Calculated properties

Calculations on a Ga atom (neighbours O at 1.81, 1.83 and 1.83 Å; H at 1.64 Å; nearest metal Zn at 2.68 Å; 1.64 Å from the defect) at an O vacancy holding one H (charge +1; as H on metal; the missing O was bonded to 2 Ga and 1 Zn; nearest metals Ga at 1.8 Å, Ga at 1.9 Å, Zn at 2.6 Å, Zn at 3.0 Å and Zn at 3.2 Å) in InGaZnO4 in a low-density amorphous state at 5.24 g/cm³ with r2SCAN (remark: not checked against measurements; a learned potential made the glass; without the cell's charged background, about 0.2 eV higher per unit of positive charge; with the core hole its sign may differ) yield an initial-state Ga 1s core-level binding energy shift relative to the Ga average in the defect-free film of 0.40 eV and an initial-state gallium 1s core-electron binding energy minus that of the same atom without the defect of 0.73 eV.